Simulation summary

Pd4Nb5As4 (110) surface (I4/m, No. 87), 22.2 Å slab / r²SCAN / DOS within ~0.2 eV of EF 0.437 states/eV per atom
RuLa2Si (11-20) surface (R3m, No. 160), 6.3 Å slab / r2SCAN+SOC / DOS within ~0.2 eV of EF 0.750 states/eV per atom
ZnAgAu2 (11-20) surface (R-3m, No. 166), 13.1 Å slab / SG4 / DOS within ~0.2 eV of EF 0.287 states/eV per atom
Au2Ag3 (Fdd2), (010) surface, 10.5 Å film / HSE (remark: doubtful: a label or description may not fit the structure that was computed) / DOS within ~0.2 eV of EF 0.241 states/eV per atom
RhLaSiN (100) surface (P4/nmm, No. 129), 4.0 Å slab / HSE / DOS within ~0.2 eV of EF 0.359 states/eV per atom
LaPdIn2 (Cmcm), (001) surface, 11.2 Å film / mBEEF / DOS within ~0.2 eV of EF 0.623 states/eV per atom
ZnRu4Hf5 (110) surface (P4/mmm, No. 123), 9.1 Å slab / r2SCAN+SOC / DOS within ~0.2 eV of EF 0.679 states/eV per atom
WTl2Br6 (101) surface (I4/m, No. 87), 17.6 Å slab / GGA-PBEsol / DOS within ~0.2 eV of EF 1.108 states/eV per atom